DFT results

Q: What does PBEsol give for orthorhombic MnLiAsO in Pmma, orthorhombic?
A: The optical reflectivity at a wavelength of 589 nm is 42.23 %, the real part of the complex refractive index at 589 nm is 3.267, the k (589 nm) is 2.101, the real part of the complex refractive index at 193 nm is 1.452 and the k (193 nm) is 1.568.

Q: What does r²SCAN give for tetragonal InSc5Te4 in I4/m, tetragonal (at 0.5 GPa)?
A: The DOS near E_F (about ±0.2 eV) is 0.484 states/eV per atom.

Task: estimate the AM05 result for orthorhombic UCs2O4 in Cmmm, orthorhombic.
Answer: calculated minimum vertical band gap 2.069 eV

Q: What does r²SCAN give for monoclinic HfZrSr2O6 in C2/m, monoclinic?
A: The atomic volume is 14 Å3/atom.

Q: What does TASK give for K2CO3 in P21/m (on the lattice of Ag2CO3)?
A: The electron effective mass m* is 2.11 mₑ.

Task: estimate the PBEsol result for orthorhombic TaInAgLiTe4 in P222, orthorhombic.
Answer: atomic volume 32 Å3/atom

Q: What does r²SCAN give for trigonal Al2Mn3PdZr2 in P3m1, trigonal (-1.6% biaxial strain in the (10-10) plane)?
A: The net magnetic moment μ is 1.2 μB per atom.

Q: What does PBEsol give for orthorhombic Hf2InYO7 in Imma, orthorhombic?
A: The electron effective mass m* is 0.31 mₑ.

Task: estimate the rev-vdW-DF2 result for trigonal Sn3TiS8 in P3m1, trigonal (-1% uniaxial strain along [1-100]).
Answer: strain energy per atom 0.805 meV/atom and applied uniaxial stress (σ > 0 for tension) -1.196 GPa

Q: What does PET-OMat-S+D3(BJ) (machine-learned potential) give for monoclinic ZrHf3S8 in C2/m, monoclinic?
A: The ΔE vs. R-3m order is -0.005 meV/atom.

Q: What does PET-MAD-S 1.6 (machine-learned potential) give for monoclinic Pb2Cd2Sb3P in C2, monoclinic?
A: The shear modulus (VRH average) is 15.88 GPa, the isotropic Young's modulus in the Voigt–Reuss–Hill (VRH) scheme is 42.22 GPa, the polycrystalline Poisson's ratio ν (Hill average) is 0.329, the isotropic aggregate V_P is 3.132 km s⁻¹, the transverse wave speed c_T in a polycrystalline solid is 1.580 km s⁻¹ and the Debye characteristic temperature from elastic data is 163.1 K.

Task: estimate the PBEsol result for Bi2TaPO8 in P2/c.
Answer: electron effective mass m* 0.76 mₑ

Task: estimate the r2SCAN+D3(BJ) result for orthorhombic Hg2CdMgTe4 in Pmm2, orthorhombic.
Answer: atomic volume 34 Å3/atom

Q: What does r²SCAN give for orthorhombic Co5Ru in Cmmm, orthorhombic?
A: The isotropic aggregate V_P is 5.915 km s⁻¹, the transverse wave speed c_T in a polycrystalline solid is 3.038 km s⁻¹ and the Debye characteristic temperature from elastic data is 448.3 K.

Task: estimate the evGW0+BSE result for orthorhombic CSe2 in Cmce, orthorhombic.
Answer: binding energy of the lowest Q = 0 exciton 2.136 eV and index of refraction n at a wavelength of 589 nm accounting for electron-hole attraction 1.966

Task: estimate the r²SCAN result for monoclinic NiCo2Ti3Si3 in Cm, monoclinic.
Answer: atomic volume 14 Å3/atom

Q: What does LDA give for Cd3Zn2STe4 in Cm (at 1 GPa)?
A: The calculated band gap is 0.6 eV.

Q: What does r2SCAN+rVV10 give for rhombohedral Ni2Se3 in R-3m, rhombohedral?
A: The formation energy is -0.3 eV atom⁻¹.

Task: estimate the OFR2 result for tetragonal SnCuAu2Te4 in I-42m, tetragonal.
Answer: DOS near E_F (about ±0.2 eV) 0.427 states/eV per atom

Task: estimate the HSE06 result for rhombohedral Al6Si5 in R-3c, rhombohedral (-1% uniaxial strain along [0001]).
Answer: calculated minimum vertical band gap 1.364 eV, hole conductivity effective mass (directional harmonic mean) 0.353 mₑ, strain energy per atom 1.004 meV/atom and applied uniaxial stress (σ > 0 for tension) -1.658 GPa

Task: estimate the PBEsol result for tetragonal Cu5Ni4Ti in P4/mmm, tetragonal (on the lattice of TiNi4Al5).
Answer: mean nearest-neighbor separation 2.515 angstrom and first-shell ⟨d⟩ at the Cu site 2.491 angstrom

Q: What does PBEsol give for anosovite-type Ta3N5 (+1% biaxial strain in the (100) plane, other dimensions held)?
A: The strain energy per atom is 4.039 meV/atom and the half-trace of the in-plane stress tensor (compression negative) is 5.246 GPa.

Q: What does vdW-DF-cx give for FeNi in Pm-3m?
A: The formation energy is 0.1 eV atom⁻¹.

Q: What does PBEsol give for tetragonal MnS in I-4m2, tetragonal?
A: The net magnetic moment μ is 0.0 μB per atom.